WN (space group Fm-3m)
functional: PBE
remark: doubtful
mean carrier speed at the Fermi energy: 8.016 10⁵ m/s

AlCuCo (space group I4mm)
functional: PBE
mean carrier speed at the Fermi energy: 4.040 10⁵ m/s

B2 CoFe (space group Pm-3m)
functional: LDA
remark: doubtful
mean carrier speed at the Fermi energy: 3.148 10⁵ m/s

SnCu3 (space group P-6m2)
functional: PBE
remark: doubtful
mean carrier speed at the Fermi energy: 8.059 10⁵ m/s

CoRuMo2 (space group P3m1)
functional: LDA
mean carrier speed at the Fermi energy: 3.225 10⁵ m/s
near-EF spin polarization: -8.95 %
maximum site-projected spin moment: 0.742 Bohr magnetons

cubic niobium(III) nitride, under 5 GPa pressure
functional: optB88-vdW
mean carrier speed at the Fermi energy: 8.520 10⁵ m/s

Heusler SnFe2V
functional: PBE
remark: not the ground state; doubtful
mean carrier speed at the Fermi energy: 1.477 10⁵ m/s
near-EF spin polarization: 63.78 %
maximum site-projected spin moment: 0.711 Bohr magnetons

manganese monoarsenide (MnAs) (space group P6_3/mmc), input structure: wurtzite (B4)
functional: PBEsol
remark: not the ground state; doubtful
mean carrier speed at the Fermi energy: 3.400 10⁵ m/s

BiAg2 (space group P6/mmm)
functional: LAK
mean carrier speed at the Fermi energy: 8.739 10⁵ m/s

TiCu2Co (space group P4mm)
functional: PBEsol
mean carrier speed at the Fermi energy: 2.633 10⁵ m/s

AuCu3-type In3Sc
functional: optB86b-vdW
remark: doubtful
mean carrier speed at the Fermi energy: 5.710 10⁵ m/s

AuCu3-type Pd3La, -2% isotropic strain within the (001) plane
functional: PBE
mean carrier speed at the Fermi energy: 7.227 10⁵ m/s
strain energy per atom: 8.544 meV/atom
average in-plane stress (σxx + σyy)/2 (tensile > 0): -3.716 GPa

NiCo2Ir (space group R-3m), keeping the FeCo2Ni lattice
functional: PBE
mean carrier speed at the Fermi energy: 2.874 10⁵ m/s
near-EF spin polarization: -27.47 %
maximum site-projected spin moment: 1.545 Bohr magnetons
unscreened plasma energy averaged over polarisation directions: 6.519 eV
ab-plane unscreened plasma frequency: 6.877 eV
c-axis Drude plasma frequency: 5.738 eV

Bi2SnCa (space group P4/mmm)
functional: PBEsol+D3(BJ)
remark: doubtful
mean carrier speed at the Fermi energy: 7.768 10⁵ m/s

CuPt (space group P4/mmm), at 1.5 GPa
functional: vdW-DF2
mean carrier speed at the Fermi energy: 4.267 10⁵ m/s

BiPtRhLi (space group F-43m), under 3 GPa pressure
functional: WC
mean carrier speed at the Fermi energy: 2.929 10⁵ m/s

delafossite CoPdO2, -3% axial strain in the [1-100] direction
functional: PBEsol
mean carrier speed at the Fermi energy: 5.082 10⁵ m/s
strain energy per atom: 7.498 meV/atom
σ_uniaxial (tensile > 0): -7.819 GPa

Ni2NH (space group P-4m2)
functional: PBE
mean carrier speed at the Fermi energy: 1.759 10⁵ m/s

Ag3Pt (space group Pm-3m), +2.25% biaxial strain in the (001) plane
functional: MS2
mean carrier speed at the Fermi energy: 8.584 10⁵ m/s

In2NSb (space group R3m), +1.5% uniaxial strain along [11-20], other dimensions held
functional: PBEsol
remark: doubtful
mean carrier speed at the Fermi energy: 5.107 10⁵ m/s

2H-gold
functional: LDA
mean carrier speed at the Fermi energy: 12.47 10⁵ m/s

SnEuNAs (space group P3m1)
functional: PBE
mean carrier speed at the Fermi energy: 2.192 10⁵ m/s
maximum site-projected spin moment: 6.559 Bohr magnetons

AgMo (space group Cmmm), -1% axial strain in the [001] direction
functional: PBE
remark: doubtful
mean carrier speed at the Fermi energy: 5.088 10⁵ m/s

B2 AgMg (space group Pm-3m)
functional: PBEsol
remark: doubtful
mean carrier speed at the Fermi energy: 12.88 10⁵ m/s

AISe (AgInSe2) (space group P3m1)
functional: r2SCAN
remark: doubtful
mean carrier speed at the Fermi energy: 2.976 10⁵ m/s

HfSiCSn (space group Pmm2)
functional: rev-vdW-DF2
remark: doubtful
mean carrier speed at the Fermi energy: 3.373 10⁵ m/s

BiLi (space group P4/mmm)
functional: PBE
mean carrier speed at the Fermi energy: 13.69 10⁵ m/s

AgCd2Sr (space group P4/mmm)
functional: PBEsol
mean carrier speed at the Fermi energy: 5.658 10⁵ m/s
GH: 19.93 GPa
E_Hill: 52.38 GPa
elastic stiffness constant C11: 55.10 GPa
elastic stiffness constant C12: 40.25 GPa
elastic stiffness constant C13: 40.93 GPa

EuGeN2 (space group P3m1), keeping the EuSiN2 lattice
functional: PBEsol
mean carrier speed at the Fermi energy: 1.376 10⁵ m/s
maximum site-projected spin moment: 6.489 Bohr magnetons

NaInO (space group P4/mmm)
functional: r2SCAN
remark: doubtful
mean carrier speed at the Fermi energy: 6.702 10⁵ m/s

InBi (space group Pmmn)
functional: WC
remark: doubtful
mean carrier speed at the Fermi energy: 9.915 10⁵ m/s

PbIn2 (space group Fm-3m)
functional: SCAN
mean carrier speed at the Fermi energy: 8.161 10⁵ m/s